Computed values

compound; space group; system; method; remark; result
Mg2Cu3Zn intermetallic; P63/mmc; Au_Zn defect, 1 in 6; GGA-PBEsol; -; ΔE_sub -0.17 eV
SrMgZn3O5 (strontium magnesium zinc oxide); Cm; -; rigid-ion Morse (force field); -; V/N 11.1 Å³/atom
BaPdZn2 intermetallic; R3m; (11-20) slab, 4.4 Å film; HSE12s; -; vacuum work function 2.38 eV
InGa2B2Sb5 (11-20); R3m; 6.1 Å film; MACE-MPA-0 (machine-learned potential); -; γ_surf 0.20 J m⁻²
Rh7Ga intermetallic; Fm-3m; Cd_Ga defect, 1 in 4; HSE; -; density of states within about 0.4 eV of the Fermi energy 0.668 states/eV per atom
Y2Pd5Si2; P4/mmm; Bi substituting for Si, 1 in 8; r²SCAN; -; ΔE_sub 2.05 eV
SnGeBi4Te8; -; Pb substituting for Bi (site 2 of 2) in a sheet, 1 in 8; N12; -; vacuum work function 4.80 eV
YbIn3; -; (111) film, about 8 Å thick, with Ga for the outermost In; WC; doubtful; density of states within about 0.2 eV of the Fermi energy 0.850 states/eV per atom